* monoclinic HfO2, substitutional Sr impurity at the Hf site (Sr_Hf), charge -1, spin 1/2, about C1 symmetry, nucleus: Hf with 7 O at 2.03 to 2.28 Å, 3.89 Å from the atom with the most spin: PBEsol on HSE06 geometries (remark: this charge is never the stable one) net unpaired spin inside the atomic Voronoi polyhedron 0.008 electrons